Computed values

Task: estimate the rev-vdW-DF2//r2SCAN+rVV10 result for the reaction Bi (adatom) + P (top layer) → Bi (top layer) + P (adatom) (incorporation of an adatom) on clean InP(110) surface (1.47 nm² supercell) (remark: not checked against measurements).
Answer: ΔE of incorporation (negative = energetically favorable) 0.50 eV